Calculated properties

optB88-vdW//rev-vdW-DF2 gives Al(N(CH3)2)2* → Al(N(CH3)2)* + N(CH3)2* on the Al/Ni-terminated NiAl(110) surface (remark: the same calculation in rev-vdW-DF2 missed its lab check) an activation energy (Ea) relative to the adsorbed reactant state of 1.11 eV.

rev-vdW-DF2 gives the bond scission of adsorbed MoOI4 that gives MoOI3* and I* on molybdenum (321) (remark: this method missed its lab check) an activation energy (Ea) relative to the adsorbed reactant state of 0.46 eV and a transition-state level on the energy profile, with the gas-phase reactant as zero of -8.02 eV.

r2SCAN+rVV10//rev-vdW-DF2 gives BF_ads → B_ads + F_ads on the (111) surface of rhodium (remark: the same calculation in rev-vdW-DF2 missed its lab check; the slab's lower magnetic state isn't used) an activation energy (Ea) relative to the adsorbed reactant state of 2.55 eV.

RPBE//rev-vdW-DF2 predicts that cyclo[C(CHCH3)CHCHCHCH]* + * → cyclo[C(CHCH2)CHCHCHCH]* + H* over Ir(111) has an activation energy (Ea) relative to the adsorbed reactant state of 0.87 eV and a transition-state level on the energy profile, with the gas-phase reactant as zero of -0.80 eV.

r2SCAN+rVV10//rev-vdW-DF2 predicts that SiH2Cl2(ads) → SiH2Cl(ads) + Cl(ads) on Si-terminated Mo3Si(110) (remark: the same calculation in rev-vdW-DF2 missed its lab check) has an activation energy (Ea) relative to the adsorbed reactant state of 0.32 eV and a transition-state level on the energy profile, with the gas-phase reactant as zero of -1.35 eV.

rev-vdW-DF2 predicts that the reaction cyclo[CCHCHCHCHCH]* → cyclo[CCCHCHCHCH]* + H* on Ru(10-11) (remark: this method missed its lab check) has an activation energy (Ea) relative to the adsorbed reactant state of 0.48 eV.

RPBE//rev-vdW-DF2 predicts that the reaction Ta(N(CH3)2)5* → Ta(CH3NCH2)(N(CH3)2)4* + H* on Si-terminated TaSi2(10-12) (remark: the barrier may be too low, as DFT didn't follow the whole path; the reactant is unbound in this method, so this means little; the top lies below the separated reactants or products) has an activation energy (Ea) relative to the adsorbed reactant state of 0.02 eV.

r2SCAN+rVV10//rev-vdW-DF2 predicts that the reaction Ti(N(CH3)2)Cl2* → TiCl2* + N(CH3)2* on Si/Ti-terminated C54-TiSi2(131) (axes a < b < c) (remark: the same calculation in rev-vdW-DF2 missed its lab check) has an activation energy (Ea) relative to the adsorbed reactant state of 1.26 eV.

RPBE//rev-vdW-DF2 gives the reaction RhF* → Rh* + F* on Al/Rh-terminated RhAl(110) an activation energy (Ea) relative to the adsorbed reactant state of 0.50 eV.

r2SCAN+rVV10//rev-vdW-DF2 predicts that the reaction cyclo[CH(SiH)CHCHCHCH]* → cyclo[CH(Si)CHCHCHCH]* + H* on Si-terminated PtSi(011) (axes b < a < c) (remark: the same calculation in rev-vdW-DF2 missed its lab check) has an activation energy (Ea) relative to the adsorbed reactant state of 0.57 eV.

r2SCAN+rVV10//rev-vdW-DF2 predicts that COH(ads) → CO(ads) + H(ads) on Al-terminated RuAl(100) (remark: the same calculation in rev-vdW-DF2 missed its lab check) has an activation energy (Ea) relative to the adsorbed reactant state of 0.91 eV.

optB88-vdW//rev-vdW-DF2 gives the reaction Co(tmeda)* → Co* + tmeda* on Si-terminated CoSi2(111) precovered with 16.1 Si per nm² (1.12 nm² cell, tmeda: tetramethylethylenediamine) (remark: the same calculation in rev-vdW-DF2 missed its lab check on clean surfaces' barriers) an activation energy (Ea) relative to the adsorbed reactant state of 1.06 eV, an Ea of the reverse step, with the products adsorbed apart as the reference of 0.31 eV and a TS energy shift, covered minus clean surface, gas-referenced of 1.10 eV.

r2SCAN+rVV10//rev-vdW-DF2 gives Mo(HF)NF2* → MoNF2* + HF* on the Mo/N-terminated β-Mo2N(001) surface (remark: the same calculation in rev-vdW-DF2 missed its lab check) an activation energy (Ea) relative to the adsorbed reactant state of 0.36 eV.

RPBE//rev-vdW-DF2 gives the reaction CH2NCH* → CH2N* + CH* on Si-terminated tetragonal MoSi2(112) (remark: the surface itself rearranges) an activation energy (Ea) relative to the adsorbed reactant state of 1.51 eV.

optB88-vdW//rev-vdW-DF2 gives CHOH* dissociation into CH* and OH* on the Si/Ti-terminated Ti5Si3(0001) surface (remark: the same calculation in rev-vdW-DF2 missed its lab check; the program warned about an electronic state) an activation energy (Ea) relative to the adsorbed reactant state of 0.09 eV.

rev-vdW-DF2 predicts that the reaction CHOH* → COH* + H* on Al-terminated γ-TiAl(110) (remark: this method missed its lab check) has an activation energy (Ea) relative to the adsorbed reactant state of 0.29 eV.

rev-vdW-DF2 predicts that SiH2CH2CHCH2(ads) → SiHCH2CHCH2(ads) + H(ads) on Si-terminated NiSi2(111) (remark: this method missed its lab check; the saddle is mainly another motion than the bond's breaking) has an activation energy (Ea) relative to the adsorbed reactant state of 0.60 eV.

rev-vdW-DF2 gives the reaction SiIOCH(CH2N(CH3)2)(CH3)* → dmap* + SiI* on Ni/Si-terminated NiSi(111) (dmap: 1-dimethylamino-2-propoxide) (remark: this method missed its lab check; close to its periodic image, so may depend on the cell's size; the barrier may be too low, as DFT didn't follow the whole path) an activation energy (Ea) relative to the adsorbed reactant state of 0.10 eV.

RPBE//rev-vdW-DF2 gives Ta(C2H5)Br4(ads) → Ta(C2H4)Br4(ads) + H(ads) on Al-terminated Al3Ta(110) (remark: the barrier may be too low, as DFT didn't follow the whole path) an activation energy (Ea) relative to the adsorbed reactant state of 0.73 eV.

r2SCAN+rVV10//rev-vdW-DF2 gives the bond scission of adsorbed CH3C(N)(O)N that gives CH3C(N)N* and O* on copper (111) (remark: the same calculation in rev-vdW-DF2 missed its lab check) an activation energy (Ea) relative to the adsorbed reactant state of 0.12 eV.

RPBE//rev-vdW-DF2 predicts that the reaction Rh(Me-amd)* → Rh* + Me-amd* on Si-terminated MnP-type RhSi(011) (axes b < a < c) (Me-amd: N,N'-dimethylacetamidinate) has an activation energy (Ea) relative to the adsorbed reactant state of 0.81 eV.

RPBE//rev-vdW-DF2 predicts that the reaction C2H6* → C2H5* + H* on Ru/Si-terminated CsCl-type RuSi(110) (remark: the reactant is unbound in this method, so this means little) has an activation energy (Ea) relative to the adsorbed reactant state of 1.27 eV.

RPBE//rev-vdW-DF2 predicts that Si(CH3)(OH)(ads) → SiCH3(ads) + OH(ads) on W(110) has an activation energy (Ea) relative to the adsorbed reactant state of 0.14 eV.